SrRh2Ge2 (I4/mmm), (001) surface, ending in half a plane of Sr over Ge by DFT-r2SCAN => average surface stress (f_xx + f_yy)/2 (positive in tension) 0.8 N/m
Yb2O2Se (ytterbium oxyselenide) (P-3m1, #164), (0001) surface plane, O-terminated, with Yb beneath by DFT-r2SCAN => average surface stress (f_xx + f_yy)/2 (positive in tension) 4.3 N/m
Pb0.633Rh0.367Se (Fm-3m), random alloy by r²SCAN+rVV10 (remark: The cell didn't keep the structure that is given, since its atoms moved up to 1.2 Å from their sites and it was strained by 4%, so its values are those of a distorted form) => heat of formation -0.41 eV per atom
Lu2Ge2O7 (lutetium pyrogermanate) (P-1, #2), Ge vacancy, site 2i at 0.3 0.33 0.73 by DFT-HSE06 (remark: further charges may be stable) => (3+/2+) thermodynamic transition level above the valence band edge 0.80 eV, (3+/2+) thermodynamic transition level below the conduction band edge 4.50 eV, (2+/0) thermodynamic transition level above the valence band edge 1.85 eV, (2+/0) thermodynamic transition level below the conduction band edge 3.45 eV, (0/2−) thermodynamic transition level above the valence band edge 2.54 eV, (0/2−) thermodynamic transition level below the conduction band edge 2.77 eV
Cu2Al2Te3S (C2), self-trapped electron by r²SCAN+rVV10 (remark: no self-trapped carrier was found) => self-trapping energy E_ST 0.00 eV
4H-silicon carbide, Ti substituting for Si neighboring a F interstitial defect by DFT-HSE06 => total magnetic moment in charge state +1 0 μB, total magnetic moment in charge state -1 0 μB
C9H7BrCuN3O2 (P-1, #2), (111) surface plane, terminated by OH2 (out of C4O2H4), with C4OH2 (out of C4O2H4) and CuC4N2H beneath, from the bulk band edges by DFT-HSE06 => EA 3.03 eV
AgInSe2 (silver indium selenide) (R-3m, #166), Ag_i diffusion, path: the easiest by r²SCAN on a learned potential's paths => migration barrier E_m 0.06 eV
Sc3InS (Pnma), (101) surface, ending in 2 Sc over S by DFT-r2SCAN => surface energy γ 1.16 J/m²
Sr2MgMoO6 (I4/m), Sr vacancy, in the growth that favours it most by r²SCAN with HSE06 band edges (remark: further charges may be stable) => formation energy ΔE_f with the Fermi level at the center of the bandgap 2.52 eV
Al2GeO4F2 (Pnma, #62), (100) surface plane, terminated by 2 O, with O beneath by DFT-r2SCAN => surface relaxation Δz of the outer O atoms (relative to the slab center, outward positive) 0.00 Å
Ta2O5 (tantalum pentoxide) (Pmma, #51), (102) surface plane, terminated by half a plane of TaO, with O beneath, from the bulk band edges by DFT-HSE06 => ionization energy 6.88 eV
wurtzite aluminum nitride (P6_3mc, #186), Ge substituting for Al neighboring the N self-interstitial by DFT-r2SCAN => complex binding energy for Ge_Al (q = +1) + N_i (q = +1) ⇌ (Ge_Al-N_i) (q = +2) (positive if bound) -0.82 eV, complex binding energy for Ge_Al (q = +1) + N_i (q = 0) ⇌ (Ge_Al-N_i) (q = +1) (positive if bound) 0.04 eV, complex binding energy for Ge_Al (q = +1) + N_i (q = -1) ⇌ (Ge_Al-N_i) (q = 0) (positive if bound) 0.82 eV, complex binding energy for Ge_Al (q = -1) + N_i (q = -1) ⇌ (Ge_Al-N_i) (q = -2) (positive if bound) 1.34 eV
BaNaP3O9 (P2_12_12_1, #19), Cl substituting for O, site 4a at 0.01 0.06 0.93 by r²SCAN with HSE06 band edges => zero-phonon line energy E_ZPL for capture of a hole by the defect with charge -1 4.35 eV, Franck–Condon relaxation energy on hole trapping by the -1 charge state 1.77 eV, average phonon energy ⟨ħω⟩ for hole trapping at a defect of charge -1 58 meV, lower bound on the HR factor for hole capture at charge -1 30.5, classical barrier for nonradiative hole capture in charge state -1 0.94 eV, photoluminescence peak energy for radiative recombination of a valence-band hole with the defect in charge state -1 2.58 eV
Ca2Pd3GaSi4 (P-4m2), (100) surface, ending in CaPd2Si2 over CaPdGaSi2 and, on the other side, ending in CaPdGaSi2 over CaPd2Si2 by DFT-r2SCAN => γ_avg 1.14 J/m², average tensile surface stress (τ_11 + τ_22)/2 1.9 N/m
yttrium platinum selenide Y6PtSe5 (C2/m, #12), (010) surface plane, Se-terminated, with Se and 2 Y beneath by DFT-r2SCAN => surface relaxation Δz of the outer Se atoms (relative to the slab center, outward positive) 0.00 Å